Calculated properties

Calculations on orthorhombic B3 V2 (space group Cmcm) (-2% biaxial strain in the (001) plane) with r²SCAN yield a lowest optical phonon at the zone centre (negative if imaginary) of 205.3 cm⁻¹.
With PBEsol, we obtain for tetragonal Pt4 Sn1 (space group I4/m) a lowest optical phonon at the zone centre (negative if imaginary) of 87.39 cm⁻¹.
With r²SCAN+D3(BJ), we obtain for monoclinic O3 S1 (space group P2₁/c) (+4.5% shear strain between [001] and [010]) a lowest optical phonon at the zone centre (negative if imaginary) of 45.77 cm⁻¹.
With PBEsol, we obtain for tetragonal Ni1 Rh1 Zn4 (space group I4/mmm) a lowest optical phonon at the zone centre (negative if imaginary) of 51.97 cm⁻¹, a resistivity from phonons at 300 K (in the basal plane) of 6.858 μΩ cm, a resistivity from phonons at 300 K (along c) of 14.34 μΩ cm, an electron-phonon coupling constant λ of 0.280 and an electrons' mean free path at 300 K of 14.15 nm.
Calculations on tetragonal Al4 Cu1 Ni2 (space group I4/mmm) with SevenNet-l3i5 (machine-learned potential) yield a lowest optical phonon at the zone centre (negative if imaginary) of 67.28 cm⁻¹.
Calculations on tetragonal Ag2 Al2 La1 (space group I4/mmm) (at 6 GPa) with PBEsol+SOC yield a lowest optical phonon at the zone centre (negative if imaginary) of 68.36 cm⁻¹.
Calculations on tetragonal Au3 Mg2 Sc2 Zn1 (space group P4̄m2) with PBEsol yield a lowest optical phonon at the zone centre (negative if imaginary) of 40.64 cm⁻¹, a resistivity from phonons at 300 K (in the basal plane) of 17.99 μΩ cm, a resistivity from phonons at 300 K (along c) of 17.68 μΩ cm, an electron-phonon coupling constant λ of 0.448 and an electrons' mean free path at 300 K of 6.512 nm.
Calculations on monoclinic Li1 Na1 Se4 Sn1 Zn1 (space group Pc) with r²SCAN yield a lowest optical phonon at the zone centre (negative if imaginary) of 39.87 cm⁻¹, a mean electronic relative permittivity of 5.103 and a long-wavelength refractive index (mean over directions) of 2.259.